Computed values

Calculations on substitutional Pb on the In site in InGa<sub>3</sub>Al<sub>2</sub>N<sub>6</sub> (P-4m2, #115) (substituted fraction x = 1/4) with PET-OMat-S (machine-learned potential) yield a substitution energy of 2.10 eV.
Calculations on the (101) face of ThCr2Si2-type BaZn<sub>2</sub>P<sub>2</sub> (11.4 Å thin film) with optB88-vdW yield a theoretical smallest direct gap of 0.485 eV.
With RPBE, we obtain for the (111) face of L12 Pt<sub>3</sub>Mn (Pm-3m, #221) (4.5 Å thin film) (remark: doubtful) a density of states within about 0.2 eV of the Fermi level of 1.029 states/eV per atom and a spin polarisation near the Fermi level of -4.44 %.
Calculations on Zn substituting for Al (next to 4 As) in Al2PAs (R3m) (1 in 16) with r2SCAN (remark: doubtful: the moment doesn't fit the electron count, so bands are partly filled on this k-mesh) yield a net spin moment of the cell of 0.550 μB and a largest spin moment on one atom of 0.071 μB.
With r2SCAN, we obtain for substitutional Hg on the In site in ordered InGa<sub>0.5</sub>Al<sub>0.5</sub>O<sub>3</sub> (P-6m2, #187) (substituted fraction x = 1/6) a net spin moment of the cell of 1 μB and a largest spin moment on one atom of 0.131 μB.
With r2SCAN, we obtain for substitutional N on the O site (site 2 of 2) in monoclinic Li<sub>2</sub>MnO<sub>3</sub> (substituted fraction x = 1/18) a substitution energy of 4.69 eV.
With r2SCAN, we obtain for the (010) face of NbTiO<sub>4</sub> (Cmmm, #65) (13.6 Å thin film) a surface energy of 0.64 J/m2.
Calculations on the (100) face of YPt<sub>2</sub>Ga<sub>2</sub> (I4/mmm, #139) (4.1 Å thin film) with PBE yield a density of states within about 0.2 eV of the Fermi level of 0.586 states/eV per atom.